Simulation summary

HSE06 on r2SCAN geometries predicts that an O atom (bonded to 3 Ga; 2.98 Å from the defect) at an O vacancy holding one H (charge -1; as H on metal; the missing O was bonded to 1 In and 2 Ga; nearest metals Ga at 1.6 Å, Ga at 2.0 Å, In at 2.2 Å, Ga at 3.3 Å and Ga at 3.3 Å) in amorphous In-Ga-O with In:Ga = 1:5 (remark: such values missed their lab check; a learned potential made the glass; metals trap two of the electrons, and in HSE06 such forms are almost never as stable as charge +1) has a nuclear quadrupole coupling constant C_Q of ¹⁷O of 5.12 MHz.

HSE06 on r2SCAN geometries predicts that an O atom (bonded to 3 In and 1 Ga; 3.89 Å from the defect) at an O vacancy holding one H (charge +1; as H on metal; the missing O was bonded to 2 In and 1 Ga; nearest metals In at 1.9 Å, Ga at 2.0 Å, In at 2.5 Å, In at 3.4 Å and In at 3.4 Å) in amorphous In-Ga-O with In:Ga = 2:1 (remark: such values missed their lab check; a learned potential made the glass) has a nuclear quadrupole coupling constant C_Q of ¹⁷O of -3.29 MHz.

LAK on r2SCAN geometries predicts that an O atom (bonded to 1 Ga and 2 Zn; to 1 Ga and 3 Zn without the defect; 2.11 Å from the defect) at an O vacancy (charge +2; the missing O was bonded to 1 Ga and 3 Zn; nearest metals Zn at 2.1 Å, Ga at 2.3 Å, Zn at 2.5 Å, Zn at 2.7 Å and Zn at 2.9 Å) in amorphous Ga-Zn oxide (Ga:Zn = 1:2) (remark: such values missed their lab check; a learned potential made the glass; includes a lasting rearrangement of the glass; the sign means little, as η is near 1) has a nuclear quadrupole coupling constant C_Q of ¹⁷O of -3.33 MHz.

r²SCAN predicts that an O atom (bonded to 4 Zn; 3.08 Å from the defect) at an O vacancy (charge 0; the missing O was bonded to 4 Zn; nearest metals Zn at 1.7 Å, Zn at 1.8 Å, Zn at 1.9 Å, Zn at 2.1 Å and Zn at 3.2 Å) in amorphous In-Zn-O with In:Zn = 1:5 (remark: such values missed their lab check; a learned potential made the glass; it may ionize in a larger cell) has a nuclear quadrupole coupling constant C_Q of ¹⁷O of 3.13 MHz and a η (EFG) of 0.85.

r²SCAN predicts that an O atom (bonded to 2 In, 1 Ga and 1 Zn; 3.42 Å from the defect) at an O vacancy (charge 0; the missing O was bonded to 2 Ga; nearest metals Ga at 1.7 Å, Ga at 1.7 Å, Zn at 2.7 Å, Ga at 2.9 Å and Zn at 3.1 Å) in amorphous multicomponent oxide with In, Ga and Zn cations in a mole ratio of 1:4:1 (remark: such values missed their lab check; a learned potential made the glass) has a nuclear quadrupole coupling constant C_Q of ¹⁷O of -3.31 MHz and a η (EFG) of 0.71.

LAK on r2SCAN geometries predicts that an O atom (bonded to 3 In and 1 Ga at 2.00 to 2.19 Å) in amorphous In-Ga-O with In:Ga = 1:1 (defect-free, quenched sample 5) (remark: such values missed their lab check; a learned potential made the glass) has a nuclear quadrupole coupling constant C_Q of ¹⁷O of 2.17 MHz.

r²SCAN predicts that an O atom (bonded to 2 Ga and 1 Zn; 2.88 Å from the defect) at an O vacancy with one H 2.2 Å away (charge -1; as H on metal; the missing O was bonded to 2 Ga and 1 Zn; the metals nearest to the vacant site are Ga at 1.6 Å, Ga at 1.7 Å, Zn at 2.4 Å, Ga at 3.0 Å and Ga at 3.1 Å) in amorphous Ga-Zn oxide (Ga:Zn = 5:1) (remark: such values missed their lab check; a learned potential made the glass; metals trap two of the electrons) has a nuclear quadrupole coupling constant C_Q of ¹⁷O of 5.89 MHz and a η (EFG) of 0.20.

r²SCAN predicts that an O atom (neighbours Ga at 1.81 Å (which has 4 O), Ga at 1.86 Å (4 O), In at 2.21 Å (4 O); 2.58 Å from the defect) at an O vacancy holding two H (charge 0; as two H on metals; the missing O was bonded to 1 In, 1 Ga and 1 Zn; nearest metals Zn at 1.8 Å, Ga at 2.1 Å, In at 2.6 Å, Ga at 3.1 Å and Ga at 3.2 Å) in amorphous multicomponent oxide with In, Ga and Zn cations in a mole ratio of 1:2:1 (remark: such values missed their lab check; a learned potential made the glass) has a nuclear quadrupole coupling constant C_Q of ¹⁷O of 5.90 MHz and a η (EFG) of 0.53.